First-principles data

| compound | symmetry | system | experiment | theory | VBM depth below vacuum [eV] |
|---|---|---|---|---|---|
| gamma-CuMoO4 | P-1 | (010) surface, ending in O over O, Cu, MoO and O, from the bulk band edges | - | HSE06 | 8.04 |
| lead(II) sulfide | Pnma | (100) surface plane, top layer S, then Pb, from the bulk band edges | PbS (Fm-3m): ionisation energy 5 eV (photoemission threshold) | HSE06 | 5.23 |
| Ag1 Ga4 In1 Te8 | C2 | (001) surface plane, top layer Te, then AgGa, from the bulk band edges | - | HSE06 | 5.89 |
| LaNbO4 | I41/a | (112) surface, ending in O over 2 O, from the bulk band edges | - | r2SCAN | 7.36 |
| Hg3 S4 Zn1 | P-43m | (110) surface plane, top layer HgZnS2, then S, from the bulk band edges | - | r2SCAN+rVV10 | 5.89 |
| alpha-iron tetraphosphide | P2_1/c | (010) surface plane, top layer 2 P, then Fe, 2 P, 2 P, Fe, 2 P, 2 P and Fe, from the bulk band edges | - | HSE06 | 5.66 |
| Mo3 O12 Rb2 Se1 | P6_3 | (10-10) surface plane, top layer a half layer of O, then a half layer of O and O, from the bulk band edges | - | HSE06 | 8.08 |
| Cu2 S1 Se2 Si1 | Cmc2_1 | (110) surface plane, top layer SiSeS, then Cu, from the bulk band edges | - | r2SCAN | 5.17 |